We ran r²SCAN on LaTa2Al4 (space group I4/mmm) and found that its mean Bader effective charge Q_B of La is 1.26 e, its mean Bader effective charge Q_B of Ta is -0.11 e and its mean Bader effective charge Q_B of Al is -0.26 e.
When Ag₂CuPt₂O₆ (space group C2/m) is calculated with r2SCAN shifted to the HSE06 gap, the calculated blueshift of the absorption onset from the bandgap is 0.33 eV, the direct absorption onset at α = 10 μm⁻¹ is 3.75 eV, the α at 589 nm (direct transitions only) is 0.00 per μm and the theoretical maximum power conversion efficiency of a 0.5 μm thick solar cell from direct absorption is 5.2 %.
We ran r²SCAN on Ba8Sn2Bi (space group C2/m) and found that its density of states at the Fermi level is 0.30 per eV per atom.
When Ba₃Au₂Ga₄ (space group C2/m) is calculated with r²SCAN, the mean Bader effective charge Q_B of Ba is 1.26 e, the mean Bader effective charge Q_B of Au is -1.12 e and the mean Bader effective charge Q_B of Ga is -0.39 e.
We ran r2SCAN+rVV10 shifted to the HSE06 gap on TbInSnCl₆ (space group P312) and found that its n_⊥c (λ = 589 nm) is 2.04 and its RI at 589 nm (along c) is 1.99.
We ran r2SCAN+rVV10 on La₃NTeSe (space group P2₁/m) and found that its intraband plasma frequency is 1.45 eV, its rms band velocity at the Fermi level is 2.71 ×10⁵ m/s, its resistivity–mean free path product (ρλ) is 67.8 ×10⁻¹⁶ Ω m², its smallest principal plasma frequency is 1.12 eV, its plasma frequency along the direction where it is highest is 1.77 eV and its figure of merit ρλ along the optimal transport axis is 47.4 ×10⁻¹⁶ Ω m².
When LiSrScF₆ (space group P3̄1c) is calculated with r²SCAN, the volume per atom is 14.1 Å^3/atom.
We ran r2SCAN+rVV10 on Fr₂ICl (space group R3̄m) and found that its density-of-states mass of conduction electrons is 0.33 m0, its effective conduction band density of states (300 K) is 4.9e+18 cm^-3, its energy separation to the next conduction band is 1.94 eV, its hole effective mass m_p* is 6.6 m0, its density of states effective mass of holes is 11 m0 and its VB effective density of states at 300 K is 8.7e+20 cm^-3.
We ran r2SCAN+rVV10 on PdSnTe₃ (space group P2₁/m) and found that its N(E_F) with SOC is 0.39 per eV per atom.
We ran r²SCAN on ZrTa₂Ru (space group Immm) and found that its mean Bader basin volume V_Bader of Zr is 13.7 Å3, its mean Bader basin volume V_Bader of Ta is 17.9 Å3 and its mean Bader basin volume V_Bader of Ru is 21.4 Å3.
We ran r²SCAN on Os₄Al₁₃ (space group C2/m) and found that its absorption cross section per unit volume of a small sphere in water from 400 to 700 nm is 8.1 μm²/μm³ and its absorption cross section per unit volume of a small sphere in water from 700 to 1350 nm is 6.9 μm²/μm³.
We ran r²SCAN on Sc₂AlN (space group P6₃/mmc) and found that its G-modulus is 83.2 GPa, its Young's modulus (Y) is 201 GPa, its Poisson ratio is 0.20, its density ρ is 3.37 g/cm^3, its bulk modulus of elasticity is 113 GPa and its universal anisotropy is 0.01.
When GeTaSe₄ (space group C2/m) is calculated with r2SCAN+rVV10, the imaginary dielectric function ε_2 (interband only) at 3 eV is 6.9 and the imaginary dielectric function ε_2 (interband only) at 5 eV is 12.
When SrMg₄Ga₂ (space group Cmmm) is calculated with r²SCAN, the electric field gradient (EFG) V_zz at strontium nuclei is 2.19 ×10²¹ V/m², the strontium electric field gradient (EFG) asymmetry parameter is 0.08, the Sr quadrupolar coupling magnitude is 16.2 MHz, the max. NQR freq. (Sr) is 2.69 MHz, the electric field gradient (EFG) V_zz at gallium nuclei is 1.73 ×10²¹ V/m² and the gallium electric field gradient (EFG) asymmetry parameter is 0.13.
When T2-phase Ta₅GeB₂ is calculated with r²SCAN, the mean Bader basin volume V_Bader of Ta is 14.6 Å3, the mean Bader basin volume V_Bader of Ge is 18.0 Å3 and the mean Bader basin volume V_Bader of B is 11.1 Å3.
When Zr₄AuSnC₂ (space group P6̄m2) is calculated with r²SCAN, the reflectance at 450 nm is 46 %, the reflectance at 550 nm is 51 %, the reflectance at 633 nm is 44 % and the reflectance at 650 nm is 43 %.
We ran r²SCAN on Mg3Cu2Zn7 (space group R-3m) and found that its L* value is 89, its CIELAB a* is 3, its b* value is 0.00 and its C*_ab is 3.
When PaRuP (space group P6̄m2) is calculated with r²SCAN, the phosphorus 3p occupation number per atom is 3.3 and the mean energy of the filled phosphorus 3p states measured from the Fermi level is -3.92 eV.
We ran r²SCAN on the 99Ru Mössbauer spectrum of YRu2Ga3 (space group Cmcm) and found that its Ru Mössbauer isomer shift with respect to ruthenium metal is -0.41 mm/s, its eQV_zz(Ru) is -0.61 mm/s, its electric field gradient (EFG) V_zz at ruthenium nuclei is -7.89 ×10²¹ V/m² and its ruthenium electric field gradient (EFG) asymmetry parameter is 0.85.
We ran r²SCAN on Sc3Zr (space group P63/mmc) and found that its electric field gradient (EFG) V_zz at scandium nuclei is 1.04 ×10²¹ V/m², its scandium electric field gradient (EFG) asymmetry parameter is 0.33, its Sc quadrupolar coupling magnitude is 5.52 MHz, its max. NQR freq. (Sc) is 1.17 MHz, its electric field gradient (EFG) V_zz at zirconium nuclei is 2.05 ×10²¹ V/m² and its zirconium electric field gradient (EFG) asymmetry parameter is 0.00.
We ran HSE on SmMo₂O₇F (space group P2/c) (remark: 4f levels left out) and found that its calculated minimum direct band gap is 4.64 eV.
When Mg2Co2Ga (space group Immm) is calculated with r²SCAN, the Co 3d contribution to N(E_F) in states per eV per Co atom is 0.50, the Ga 4s contribution to N(E_F) in states per eV per Ga atom is 0.056 and the Ga 4p contribution to N(E_F) in states per eV per Ga atom is 0.38.
When Fe₂Rh₅Zn (space group I4/mmm) is calculated with r²SCAN, the distance between the nearest iron and rhodium atoms is 2.56 angstrom, the shortest Rh–Rh distance is 2.70 angstrom and the distance between the nearest rhodium and zinc atoms is 2.70 angstrom.
We ran r2SCAN+rVV10 on CsHgZnCl5 (space group C2/c) and found that its enthalpy of formation is -1.45 eV atom⁻¹.
We ran r²SCAN on GaAlO3 (space group Pna21) and found that its C44 is 91.5 GPa, its C55 is 66.9 GPa and its C66 is 114 GPa.
We ran r2SCAN+SOC on Ba₅TeS₄ (space group C2/m) and found that its SOC-corrected r2SCAN band gap is 1.94 eV.
When KCeTe₄ (space group P4/nbm) is calculated with r2SCAN+rVV10, the mean Bader effective charge Q_B of K is 0.80 e, the mean Bader effective charge Q_B of Ce is 1.66 e and the mean Bader effective charge Q_B of Te is -0.62 e.
We ran r²SCAN on La3Pt8Ge3 (space group C2/m) and found that its imaginary dielectric function ε_2 (interband only) at 3 eV is 14 and its imaginary dielectric function ε_2 (interband only) at 5 eV is 8.2.
We ran r2SCAN+rVV10 on Ce₂PBr₂ (space group P3̄m1) and found that its μ_0M_s is 0.17 T and its spin polarisation P(E_F) is 26 %.
We ran r²SCAN on Mn₂Pd₆Ag (space group C2/m) and found that its C46 is -2.8 GPa.
When Fr₃WH₇ (space group Fmm2) is calculated with r²SCAN, the bulk/shear modulus ratio is 2.30, the longitudinal speed of sound is 2.24 km/s, the transverse acoustic velocity is 1.18 km/s, the Debye velocity is 1.31 km/s, the θ_Debye is 144 K and the κ_ph,min is 0.35 W/(m·K).
We ran r²SCAN on YMg₁₄Ga (space group Amm2) and found that its bulk modulus B_0 is 42 GPa.